Computed values

Calculations on HgAg₂GeS₄ (I4̄) with PET-OMAD-S (machine-learned potential) yield a shear modulus (VRH average) of 15.34 GPa, a Hill-averaged Young's modulus of 42.52 GPa, a C11 of 75.26 GPa, a C12 of 58.09 GPa, a C13 of 55.15 GPa and a C33 of 73.04 GPa.
Calculations on La3PdGa3Ge2 (P-62m) with MACE-MPA-0 (machine-learned potential) yield a shear modulus (VRH average) of 23.60 GPa, a Hill-averaged Young's modulus of 62.88 GPa, a C11 of 69.78 GPa, a C12 of 51.80 GPa, a C13 of 50.42 GPa and a C33 of 142.4 GPa.
Calculations on Bi₂Gd₂S₃O₃ (Cm) with MACE-MPA-0 (machine-learned potential) yield a shear modulus (VRH average) of 14.96 GPa, a Hill-averaged Young's modulus of 39.87 GPa, a highest zone-center phonon frequency of the computed cell of 515.2 cm^-1, a VRH Poisson's ratio of 0.333, a vL (polycrystal) of 3.099 km s⁻¹ and a transverse sound velocity vt of the polycrystalline aggregate of 1.552 km s⁻¹.
With MACE-MPA-0+D3(BJ) (machine-learned potential), we obtain for In₄Au₄Te₇Se (Cm) a shear modulus (VRH average) of 10.78 GPa, a Hill-averaged Young's modulus of 28.77 GPa, a highest zone-center phonon frequency of the computed cell of 214.3 cm^-1, a formation energy referenced to the I4̄2m phases of AuInTe₂ and AuInSe₂ of 2.016 meV per atom, a VRH Poisson's ratio of 0.334 and a vL (polycrystal) of 2.470 km s⁻¹.